| Crystal | Space group | Case | Functional | Theoretical band gap [eV] | expt. |
|---|---|---|---|---|---|
| Cu$_{4}$Ag$_{4}$Ge | I4/mmm | - | HISS | 0.00 | - |
| SnI2 | P3m1 | +3.38% shear strain between [0001] and [1-100] | hybrid DFT (HSE06) | 2.32 | unstrained SnI2 (C2/m): band gap = 2.4 eV |